Computed values

At the r²SCAN+rVV10 level, Ni incorporated on the Fe sublattice in Sr₂FeNbO₆ (strontium iron niobate) (Fm3̄m, cubic) (1 out of 4) (remark: not the ground state) shows a ΔE_sub of 1.68 eV. According to r²SCAN+D3(BJ), N incorporated on the C sublattice in Si₄CGe₃ (I4̄2m, tetragonal) (1 out of 8) (remark: doubtful: it includes the strain energy of another functional's geometry) has a ΔE_sub of -0.07 eV. At the BEEF-vdW level, Be incorporated on the Ir sublattice in rutile iridium dioxide (1 out of 8) shows a ΔE_sub of -2.49 eV. According to OFR2, Cd incorporated on the Ag sublattice in MoPd₉Ag₂ (P4/mmm, tetragonal) (1 out of 4) has a ΔE_sub of -0.94 eV. According to DFT-LDA, Sb substituting for Sn (site 1 of 2) in Zr2TiSn2Se10 (P3m1) (1 in 6) (remark: doubtful: it includes the strain energy of another functional's geometry) has a ΔE_sub of 0.65 eV. According to PET-OMat-S (machine-learned potential), P incorporated on the N sublattice (next to 3 Sc and 3 Ti) in Sc₂Ti₂N₃ (P1̄, triclinic) (1 out of 15) has a ΔE_sub of 2.92 eV. According to DFT (r2SCAN), Mo incorporated on the Nb sublattice in beta-W-type Nb₃In (1 out of 24) has a ΔE_sub of 0.19 eV. According to HSE06+D3(BJ), Sc incorporated on the Ti sublattice in ZrTiSnS₆ (P3m1, trigonal) (1 out of 4) has a ΔE_sub of -0.45 eV. According to DFT (PBEsol), Pt substituting for Ir in Cr3Ir (Pm-3n) (1 in 8) has a ΔE_sub of 0.18 eV. At the SevenNet-0 (machine-learned potential) level, Ga incorporated on the Al sublattice (site 1 of 3) in MgLa₂Zn₃Al₄ (C222, orthorhombic) (1 out of 12) shows a ΔE_sub of -0.05 eV. At the hybrid DFT (HSE06) level, Si incorporated on the P sublattice (site 4 of 6) in GaAl₂P₃ (Pm, monoclinic) (1 out of 12) (remark: doubtful: it includes the strain energy of another functional's geometry) shows a ΔE_sub of 2.49 eV. At the DFT (r2SCAN) level, Bi incorporated on the Ge sublattice (site 1 of 2) in GeS₂ (germanium(IV) sulfide) (Fdd2, orthorhombic) (1 out of 12) shows a ΔE_sub of 1.48 eV. According to PET-MAD-S 1.6 (machine-learned potential), Y substituting for Sr (3-fold site) in Sr5Bi3 (P63/mcm) (1 in 20) has a ΔE_sub of 0.93 eV. According to PET-OMat-S (machine-learned potential), In incorporated on the Sn sublattice in SnGe₃SeTe₃ (Pm, monoclinic) (1 out of 4) has a ΔE_sub of -0.05 eV. At the DFT (PBEsol) level, Pt incorporated on the Pd sublattice (site 1 of 5) in MgPd₁₄Sb (P4/mmm, tetragonal) (1 out of 28) shows a ΔE_sub of -0.09 eV. At the r²SCAN+rVV10 level, Ag incorporated on the Ru sublattice in TaMoRu₃Pt₃ (P6̄m2, hexagonal) (1 out of 9) (remark: doubtful: it includes the strain energy of another functional's geometry) shows a ΔE_sub of 1.16 eV. At the rev-vdW-DF2 level, Ge substituting for Sn in Ag7Sn (Fm-3m) (1 in 4) (remark: doubtful: it includes the strain energy of another functional's geometry) shows a ΔE_sub of 0.17 eV. According to DFT (PBEsol), Hf incorporated on the In sublattice in InGaS₃ (P6₁, hexagonal) (1 out of 6) has a ΔE_sub of -1.26 eV. At the BLYP level, Mo incorporated on the Cu sublattice in SrCuO₂ (Cmcm, orthorhombic) (1 out of 8) (remark: doubtful: it includes the strain energy of another functional's geometry) shows a ΔE_sub of -1.29 eV. At the HSE06+D3(BJ) level, Pb incorporated on the Sn sublattice (next to 6 S) in Hf₂Sn₂S₇Se (P3m1, trigonal) (1 out of 6) (remark: doubtful: it includes the strain energy of another functional's geometry) shows a ΔE_sub of 1.60 eV. According to r²SCAN+SOC, Mo substituting for Ta in MgSc2TaN4 (P2/m) (1 in 4) (remark: doubtful: it includes the strain energy of another functional's geometry) has a ΔE_sub of 2.05 eV. At the PET-OMat-S+D3(BJ) (machine-learned potential) level, Se incorporated on the As sublattice in Ca₃AsClBr₂ (P4/mmm, tetragonal) (1 out of 4) shows a ΔE_sub of -0.85 eV. According to MACE-MPA-0 (machine-learned potential), Ga incorporated on the As sublattice in Ca₃AsP₂ (P6̄2m, hexagonal) (1 out of 6) has a ΔE_sub of 1.64 eV. According to hybrid DFT (HSE06), Mn incorporated on the Ni sublattice in D011 nickel trialuminide (1 out of 8) has a ΔE_sub of 3.02 eV. According to rVV10, Ta substituting for Se in beta-InSe (P63/mmc) (1 in 16) has a ΔE_sub of 4.34 eV. According to DFT-LDA, Bi incorporated on the Sb sublattice (site 3 of 3) in In₆P₂AsSb₃ (Pm, monoclinic) (1 out of 6) (remark: doubtful: it includes the strain energy of another functional's geometry) has a ΔE_sub of 0.39 eV. At the hybrid DFT (HSE06) level, W incorporated on the Mo sublattice in VMo₂CrN₄ (P6̄m2, hexagonal) (1 out of 8) (remark: doubtful: the cell isn't fully relaxed) shows a ΔE_sub of 0.44 eV. At the PET-MAD-S 1.6 (machine-learned potential) level, Y incorporated on the La sublattice in LaIr (P6₃/mmc, hexagonal) (1 out of 16) shows a ΔE_sub of 0.08 eV. According to DFT (PBEsol), Mn substituting for Cd (next to 3 S and 3 Se) in PbCd4S3Se2 (C2/m) (1 in 12) has a ΔE_sub of 0.51 eV. According to PET-MAD-S 1.6 (machine-learned potential), P incorporated on the Te sublattice (next to 6 Te) in PbTe₃ (P4/nmm, tetragonal) (1 out of 24) has a ΔE_sub of 0.78 eV. According to vdW-DF-cx, Ag incorporated on the Sb sublattice (3-fold site) in Sb₂AsS₂ (C2/m, monoclinic) (1 out of 12) (remark: doubtful: it includes the strain energy of another functional's geometry) has a ΔE_sub of 1.59 eV. At the DFT (PBEsol) level, vanadium incorporated on the Mn sublattice in Ti₂MnFePt₂Ga₂ (P4̄m2, tetragonal) (1 out of 4) shows a ΔE_sub of 0.42 eV.